Al$_{3}$Ga$_{5}$N$_{7}$Sb (P3m1) by MACE-MPA-0 (machine-learned potential) (remark: without LO-TO splitting) => highest zone-center phonon 752 cm-1
In2GaPSb2 (P3m1) by DFT-PBEsol (remark: without LO-TO splitting) => highest zone-center phonon 309 cm-1
Heusler AlRu$_{2}$Nb by DFT (LDA) (remark: without LO-TO splitting) => highest zone-center phonon 310 cm-1
ZnPdLaGe$_{2}$ (I$\bar{4}$m2) by BEEF-vdW (remark: without LO-TO splitting) => highest zone-center phonon 225 cm-1
ordered Ba$_{0.5}$Sr$_{0.5}$As (P$\bar{6}$m2) by DFT-PBEsol (remark: without LO-TO splitting) => highest zone-center phonon 198 cm-1
ordered Ta$_{0.5}$Nb$_{0.5}$As$_{0.5}$P$_{0.5}$ (Pmm2), under biaxial strain of -1% in the (001) plane by DFT (r2SCAN) (remark: without LO-TO splitting) => highest zone-center phonon 389 cm-1
TiAgCuFr$_{2}$S$_{4}$ (C222), uniaxial [010] strain of +1% by DFT-PBEsol (remark: without LO-TO splitting) => highest zone-center phonon 420 cm-1
MgAs$_{2}$ (I4$_{1}$22), +5.4% shear, axes [110] and [001] by DFT-PBEsol (remark: without LO-TO splitting) => highest zone-center phonon 298 cm-1